DFT-r2SCAN gives Si at the Σ7 (321)[-111] symmetric tilt grain boundary in bcc Mo (substituting for Mo 0.8 Å from the boundary plane, one solute atom per 0.93 nm²) (remark: this method missed its lab check) a segregation energy from a substitutional site in bulk Mo (negative if bound) of -0.23 eV.
r2SCAN+rVV10 predicts that the etch step *OH + *OH → *O + H2O(g) (H2O forming from OH and a neighbouring OH; once the site has reacted with 2 HF) on bare anatase TiO2(101) (1.16 nm² cell) (remark: not checked against measurements; a better way to the gas may need less; the initial surface may have a lower form) has an overall barrier (largest rise from any state to a later one, desorption included) of 1.17 eV.
DFT-r2SCAN predicts that P42/nmc tetragonal ZrO2 containing 6.25% yttrium and 6.25% tantalum on the metal sites (film constrained in plane to the (001) net of the polar phase, biaxially strained by 0%, own lowest-energy orientation, alloy modeled by one Zr28Y2Ta2O64 SQS) (remark: the same calculation in r2SCAN+rVV10 missed its lab check) has a mean static permittivity (at fixed strain) of 52.7, a static permittivity normal to the film (at fixed strain, with its fourfold axis in the film's plane) of 73.4, a lowest principal static permittivity (at fixed strain) of 19.3, a middle principal static permittivity (at fixed strain) of 64.8 and a highest principal static permittivity (at fixed strain) of 73.9.
LAK ΔSCF on r2SCAN geometries gives a Hf atom (bonded to 6 O at 2.05 to 2.19 Å; 3.0 Å from the defect's centre; 2.9 Å into the amorphous HfO2 from the electrode's outer plane) at an N vacancy (in the electrode's outer plane) in a stack of amorphous HfO2 between TiN(001) electrodes with 5.2 more O per nm² (remark: atoms' shifts narrowly missed their lab check; one small model of the interface; the stack has a lower, rebuilt form; atoms move off their sites; the shift's zero is unsure by a few tenths of an eV; the frozen core made Hf's shifts 21% too large in test molecules) a core-level Hf 4f binding-energy shift (relative to the mean line 3 to 5.5 Å from the metal in the amorphous HfO2 without the defect) of 0.26 eV.
TASK on r2SCAN geometries gives the inversion domain boundary of the type IDB* on (10-10) in InN (space group P63mc) (under 2% compressive biaxial strain in the plane, repeated every 32 Å) (remark: not checked against measurements; a shift away from the gap comes only from the repetition) a theoretical band gap narrowing of -0.006 eV, a valence band edge relative to the perfect crystal's of 0.007 eV and a conduction band edge relative to the perfect crystal's of 0.013 eV.
PBEsol ΔSCF on r2SCAN+rVV10 geometries predicts that a Cl atom (in BCl2; bonded to B, and to Ir of the surface) of reacted BCl3 (split into BCl2 (on Ir) and Cl (on Ir)) on clean Ir(111) (coverage 0.98 × 10¹⁴ cm⁻²) (remark: not checked against measurements; other products may be lower) has a core-level Cl 2p3/2 binding-energy shift (relative to Cl bonded to B in gaseous BCl3, after adding the adsorbate-free surface's work function) of -2.02 eV.
DFT-r2SCAN predicts that the F-43m InP host with silicon incorporated at 3.7% of the phosphorus lattice positions (7.3×10²⁰ cm⁻³) (ordered doping with neutral centers, lattice parameters constrained to undoped r2SCAN+rVV10 values, excluding spin-orbit coupling) (remark: the same calculation in HSE06 missed its lab check) has a theoretical change in the band gap on doping (between the host-like band edges) of -0.110 eV.
G0W0 from r2SCAN + r2SCAN relaxation energies gives a titanium interstitial in B4 C1 (space group #8) (remark: a lower state may be missing; less sure for a partly filled d or f shell; an unsure finite-size correction; a charge may not be stable; the host's gap may be too narrow; not converged with the cell's size; not checked against measurements) a transition level above valence band (+3/+2) of 0.29 eV.